With r2SCAN, we obtain for a Zn atom (bonded to 4 O; to 5 O without the defect; 2.30 Å from the defect) at an O vacancy holding one H (charge -1; as H on metal; the missing O was bonded to 1 In, 1 Ga and 2 Zn; nearest metals Ga at 2.0 Å, In at 2.1 Å, Zn at 2.3 Å, Zn at 2.4 Å and In at 3.6 Å) in amorphous InGaZnO4 (a-InGaZnO4) (remark: not checked against measurements; a learned potential made the glass; it may ionize in a larger cell; metals trap two of the electrons, and in HSE06 such forms are almost never as stable as charge +1; without the cell's charged background, about 0.2 eV higher per unit of positive charge; with the core hole its sign may differ) an initial-state ΔBE(Zn 1s) vs. the Zn mean in the defect-free film of 0.52 eV and a defect-induced initial-state shift in the Zn 1s binding energy of the same atom of 0.48 eV.